## TiTa2MoCo8 (P3m1)
MACE-MPA-0 (machine-learned potential) results
Hill shear modulus: 72.74 GPa
isotropic Young's modulus in the Voigt–Reuss–Hill (VRH) scheme: 194.6 GPa
elastic modulus C11: 313.4 GPa
elastic modulus C12: 152.1 GPa
elastic modulus C13: 140.9 GPa
elastic modulus C33: 306.8 GPa

## cuprite-type silver(I) oxide (Pn-3m)
MACE-MPA-0 (machine-learned potential) results
Hill shear modulus: 3.51 GPa
isotropic Young's modulus in the Voigt–Reuss–Hill (VRH) scheme: 10.34 GPa
elastic modulus C11: 65.06 GPa
elastic modulus C12: 58.59 GPa
elastic modulus C44: 3.71 GPa
Hill-averaged Poisson ratio: 0.472

## Cd2Cu3S3Se2 (R3m)
MACE-MPA-0 (machine-learned potential) results
Hill shear modulus: 16.70 GPa
isotropic Young's modulus in the Voigt–Reuss–Hill (VRH) scheme: 45.65 GPa
elastic modulus C11: 79.67 GPa
elastic modulus C12: 48.28 GPa
elastic modulus C13: 38.91 GPa
elastic modulus C33: 104.4 GPa

## InGaBAs3 (P3m1)
SevenNet-l3i5 (machine-learned potential) results
Hill shear modulus: 19.77 GPa
isotropic Young's modulus in the Voigt–Reuss–Hill (VRH) scheme: 53.17 GPa
elastic modulus C11: 73.38 GPa
elastic modulus C12: 45.85 GPa
elastic modulus C13: 38.40 GPa
elastic modulus C33: 133.7 GPa

## hafnium germanate (P4/nbm)
SevenNet-0 (machine-learned potential) results
Hill shear modulus: 70.08 GPa
isotropic Young's modulus in the Voigt–Reuss–Hill (VRH) scheme: 191.4 GPa
Hill-averaged Poisson ratio: 0.365
polycrystalline P-wave velocity: 6.282 km s⁻¹
transverse elastic wave velocity in the polycrystal: 2.893 km s⁻¹
Debye temperature from elastic constants: 444.4 K

## zinc(II) oxide (F-43m)
GGA-PBE results
Hill shear modulus: 40.01 GPa
isotropic Young's modulus in the Voigt–Reuss–Hill (VRH) scheme: 108.7 GPa
elastic modulus C11: 154.4 GPa
elastic modulus C12: 115.1 GPa
elastic modulus C44: 64.11 GPa
experiment: ZnO (P63mc): Young's modulus 123.5 GPa (bulk reference value, conventional grain size); ZnO (zincite, P63mc): shear modulus 44.2 GPa (polycrystal, 298 K, 99% dense, ultrasonic interferometry)

## rubidium calcium fluoride (Pm-3m)
GGA-PBEsol results
Hill shear modulus: 28.28 GPa
isotropic Young's modulus in the Voigt–Reuss–Hill (VRH) scheme: 72.15 GPa
elastic modulus C11: 117.2 GPa
elastic modulus C12: 21.87 GPa
elastic modulus C44: 19.66 GPa
experiment: shear modulus 27.28 GPa (perovskite, 298 K, Hill average of measured single-crystal constants, ultrasonic pulse)

## Hg2BeSTe2 (Imm2)
SevenNet-0 (machine-learned potential) results
remark: doubtful: it relaxed to a cell whose proportions differ from the given one's by over 8%
Hill shear modulus: 10.24 GPa
isotropic Young's modulus in the Voigt–Reuss–Hill (VRH) scheme: 28.52 GPa
Hill-averaged Poisson ratio: 0.393
polycrystalline P-wave velocity: 2.894 km s⁻¹
transverse elastic wave velocity in the polycrystal: 1.217 km s⁻¹
Debye temperature from elastic constants: 135.1 K

## Sr2TiMnO6 (P4/mmm)
PET-OMat-S (machine-learned potential) results
remark: not the ground state
Hill shear modulus: 102.4 GPa
isotropic Young's modulus in the Voigt–Reuss–Hill (VRH) scheme: 249.0 GPa
elastic modulus C11: 268.9 GPa
elastic modulus C12: 79.20 GPa
elastic modulus C13: 80.85 GPa
elastic modulus C33: 298.4 GPa

## TiN (P-6m2)
PET-OMat-S (machine-learned potential) results
Hill shear modulus: 172.8 GPa
isotropic Young's modulus in the Voigt–Reuss–Hill (VRH) scheme: 424.3 GPa
energy relative to the rock-salt phase: 314.8 meV atom⁻¹
experiment: TiN (Fm-3m): shear modulus 173 GPa (Brillouin scattering), Young's modulus 450 GPa (298 K)

## cesium lead triiodide (Pm-3m), on the lattice of CsPbBr3
PET-OMAD-S (machine-learned potential) results
Hill shear modulus: 12.59 GPa
isotropic Young's modulus in the Voigt–Reuss–Hill (VRH) scheme: 33.98 GPa
elastic modulus C11: 94.53 GPa
elastic modulus C12: 9.40 GPa
elastic modulus C44: 3.75 GPa
Hill-averaged Poisson ratio: 0.350

## MnCl2 (R-3m), on the lattice of CoCl2
r2SCAN+rVV10 results
Hill shear modulus: 18.22 GPa
isotropic Young's modulus in the Voigt–Reuss–Hill (VRH) scheme: 47.95 GPa
elastic modulus C11: 91.90 GPa
elastic modulus C12: 36.17 GPa
elastic modulus C13: 23.96 GPa
elastic modulus C33: 55.35 GPa